First-principles data

Hg3Ge2O5 (No. 5) | r2SCAN with independent particles and HSE06's gap, where absorption reaches 1 per μm (remark: by direct transitions alone, 0.83 eV above the indirect gap) | threshold energy hν for an absorption coefficient of 1 per micron 2.27 eV
SrHg (No. 221) | DFT (r2SCAN) | R(633 nm) 71 % | visible light transmittance of a film 10 nm thick 48 % | difference in reflectivity between polarization directions at a wavelength of 633 nm 0 points